Simulation summary

## LiTiPtGa (space group P-43m)
TM results
reflectance at 589 nm: 50.69 %
refractive index at 589 nm: 4.004
imaginary part of the refractive index at 589 nm: 2.728
refractive index at 193 nm: 1.345
imaginary part of the refractive index at 193 nm: 2.297

## lanthanum cobalt silicide LaCoSi2 (space group No. 63)
vdW-DF3-opt2 results
N(E) within ~0.2 eV of EF: 0.609 states/eV per atom

## Ti-Ag-Al compound TiAg2Al (space group No. 123)
PET-OMat-S (machine-learned potential) results
mean atomic volume: 16.9 Å3/atom

## AuCu3-type Al3Pu, biaxially strained by +3% in the (001) plane
WC results
magnetic moment: 0.00 μB per atom